compound  case  theory  remark  log10 of the effective defect diffusivity in cm²/s at 100 °C, Fermi level at the conduction band minimum, including trapping at charge -1  log10 of the effective defect diffusivity in cm²/s at 200 °C, Fermi level at the conduction band minimum, including trapping at charge -1  log10 of the effective defect diffusivity in cm²/s at 300 °C, Fermi level at the conduction band minimum, including trapping at charge -1  log10 of the effective defect diffusivity in cm²/s at 400 °C, Fermi level at the conduction band minimum, including trapping at charge -1
low-density a-InGaZnO4 (5.24 g/cm³) with interstitial H  168-atom cell, configuration 2  HISS + transition-state theory with r2SCAN prefactors  a learned potential made the glass; the activation energy is too high, to judge by measurements  -17.0  -14.0  -12.0  -10.6